First-principles data

InNbO4 (space group C2/m); DFT-HSE06; calculated electronic band gap: 5.06 eV